Calculated properties

With r2SCAN+rVV10, we obtain for the (001) surface of rutile (P42/mnm) GeO2 (with water at a chemical potential of -1.5 eV from a free molecule's energy at 0 K, lowest termination found) (remark: not checked against measurements) a water coverage of 5.2 H2O per nm².